formula, symmetry, case, functional, result, experiment
Ti2MoIrSi4, Pm, "neutral Si vacancy (next to 2 Ir, 1 Mo, 2 Si and 4 Ti), 32-atom cell, from the pure elements", MACE-MPA-0 (machine-learned potential), formation enthalpy 0.85 eV, -
monoclinic InTlP2S7, No. 5, "point defect Ge_P, 25% Ge", HSE06@PBE, computed occupied-unoccupied gap 1.430 eV; total spin magnetic moment of the cell 1 μ_B; largest atomic spin magnetic moment 0.253 μ_B, -
monoclinic HfO2 (001), -, 13.1 Å film, HSE06@PBE, conduction band minimum below the vacuum level 2.76 eV, HfO2 (phase not stated): electron affinity = 2.5 eV
FeMnGe4, -, "(100)-oriented slab, about 9 Å thick, with Sn for the outermost Ge", DFT (PBE), mean distance to the closest neighbouring atom 2.531 angstrom; thickness t measured between outermost atomic centres 8.676 angstrom; substituent–host nearest-neighbor distance in the film 2.717 angstrom, -